Computed values

Co2HfSi2 in #139, +2.4% [100]/[001] shear strain / LAK / electronic density of states near the Fermi level (within about 0.2 eV) 0.387 states/eV per atom
Sn3NbS2Se3 in #156 / r2SCAN+rVV10 / electronic density of states near the Fermi level (within about 0.2 eV) 0.316 states/eV per atom
HfTa in Fd-3m / PBEsol / electronic density of states near the Fermi level (within about 0.2 eV) 1.599 states/eV per atom / average vF 4.311 10⁵ m/s
Ni2In2Ge in P-3m1 / vdW-DF3-opt2 / electronic density of states near the Fermi level (within about 0.2 eV) 0.394 states/eV per atom
Zr3Au in #123 / OFR2 / electronic density of states near the Fermi level (within about 0.2 eV) 0.743 states/eV per atom / average vF 2.891 10⁵ m/s
NiRu in #221, cell parameters taken from NiMn / r2SCAN+SOC / electronic density of states near the Fermi level (within about 0.2 eV) 1.133 states/eV per atom / largest local spin magnetic moment μ_spin 0.005 μ_B
TaBS in #166, cell parameters taken from TaBSe / r2SCAN+D3(BJ) / electronic density of states near the Fermi level (within about 0.2 eV) 0.143 states/eV per atom
Pt5Cu4 in #139 / r²SCAN / electronic density of states near the Fermi level (within about 0.2 eV) 0.843 states/eV per atom
Nb2Ti2C3 in #160 / HSE06 / electronic density of states near the Fermi level (within about 0.2 eV) 0.281 states/eV per atom
MgCu2VTe4 in #121, cell parameters taken from MgCu2SnTe4 / r²SCAN / electronic density of states near the Fermi level (within about 0.2 eV) 0.567 states/eV per atom / spin polarisation near the Fermi level 65.61 % / largest local spin magnetic moment μ_spin 1.906 μ_B
Ba2LaZrO6 in C2/m, -1.6% uniaxial strain along [010] / v2-sregTM / electronic density of states near the Fermi level (within about 0.2 eV) 1.076 states/eV per atom
Sc2Cu2GeSn in P3m1 / SCAN / electronic density of states near the Fermi level (within about 0.2 eV) 0.166 states/eV per atom
La2Si2Te in R-3m, on the lattice of La2Ge2Te / HSEsol+SOC / electronic density of states near the Fermi level (within about 0.2 eV) 0.284 states/eV per atom
delafossite PdCoO2 in #166 / r2SCAN+rVV10 / electronic density of states near the Fermi level (within about 0.2 eV) 0.123 states/eV per atom
Y3AgAl3Si2 in #189 / LDA (remark: doubtful) / electronic density of states near the Fermi level (within about 0.2 eV) 0.493 states/eV per atom
W3Ta in Pm-3n / HSEsol / electronic density of states near the Fermi level (within about 0.2 eV) 0.547 states/eV per atom
AuInAg2 in P4mm, on the lattice of AuInSn2 / r²SCAN / electronic density of states near the Fermi level (within about 0.2 eV) 0.345 states/eV per atom
CaAg2InS4 in #121 / BEEF-vdW / electronic density of states near the Fermi level (within about 0.2 eV) 0.173 states/eV per atom
Mg2Ag6B in #225 / BEEF-vdW / electronic density of states near the Fermi level (within about 0.2 eV) 0.259 states/eV per atom
Ga2AlAsSb2 in #156, uniaxial [0001] strain of +0.75% / LAK / electronic density of states near the Fermi level (within about 0.2 eV) 0.019 states/eV per atom
MgRhPtAl in #216 / rVV10 / electronic density of states near the Fermi level (within about 0.2 eV) 0.506 states/eV per atom / average vF 4.510 10⁵ m/s
ScGe2 in Cmcm, +3.6% uniaxial strain along [001] / HISS / electronic density of states near the Fermi level (within about 0.2 eV) 0.286 states/eV per atom / E(ε) − E(0) 12.25 meV per atom / σ_uniaxial (tensile > 0) 6.104 GPa
LaCuGa2Al in #119, cell parameters taken from LaAgGa2Al / HSE06 / electronic density of states near the Fermi level (within about 0.2 eV) 0.218 states/eV per atom
WPt4Al3 in #123 / LDA / electronic density of states near the Fermi level (within about 0.2 eV) 0.551 states/eV per atom
LaPdP in #109 / HSE06 / electronic density of states near the Fermi level (within about 0.2 eV) 0.228 states/eV per atom / Voigt–Reuss–Hill shear modulus 44.79 GPa / VRH Young's modulus 118.4 GPa / C11 184.2 GPa / C12 66.64 GPa / C13 73.21 GPa
Ta3Ti3N4 in #99, cell parameters taken from Ta3W3N4 / r2SCAN+SOC / electronic density of states near the Fermi level (within about 0.2 eV) 0.447 states/eV per atom
TiMoN in #129, cell parameters taken from HfMoN / WC / electronic density of states near the Fermi level (within about 0.2 eV) 0.646 states/eV per atom
Pd3Cu2Ge in #65, uniaxial [010] strain of -1% / PBEsol / electronic density of states near the Fermi level (within about 0.2 eV) 0.262 states/eV per atom / E(ε) − E(0) 0.472 meV per atom / σ_uniaxial (tensile > 0) -1.196 GPa
NbZrTa2Ge2 in I4mm / r2SCAN-L / electronic density of states near the Fermi level (within about 0.2 eV) 0.359 states/eV per atom
ZrWV2 in Fm-3m / MS0 / electronic density of states near the Fermi level (within about 0.2 eV) 1.643 states/eV per atom / average vF 3.785 10⁵ m/s
Ta2HfB6 in #191, cell parameters taken from Ta2NbB6 / mBEEF / electronic density of states near the Fermi level (within about 0.2 eV) 0.237 states/eV per atom
W2GaC in P63/mmc, at 1.5 GPa / r²SCAN / electronic density of states near the Fermi level (within about 0.2 eV) 0.498 states/eV per atom